Calculated properties

| crystal | symmetry | theory | remark | ΔE_f [eV atom⁻¹] |
|---|---|---|---|---|
| Ti₄WCu₃ | #123 | DFT (PBEsol) | - | -0.1 |
| CoNi₃Mn₄ | #229 | DFT (r2SCAN) | - | -0.3 |
| Hf3C2P | P-3m1 | r2SCAN+D3(BJ)-ATM | - | -1.2 |
| GaSc4N5 | I-4 | PET-MAD-S 1.6 (machine-learned potential) | - | -1.6 |
| TiIrCo4 | F-43m | RPA@PBEsol | doubtful: it includes the strain energy of another functional's geometry | -0.2 |
| K2TeO3 | Cc | DFT (LDA) | doubtful: it includes the strain energy of another functional's geometry | -1.7 |
| SrYIr₄ | #216 | mBEEF | - | -0.5 |
| PbSi₃C₃Sn | #6 | hybrid DFT (HSE06) | - | 0.6 |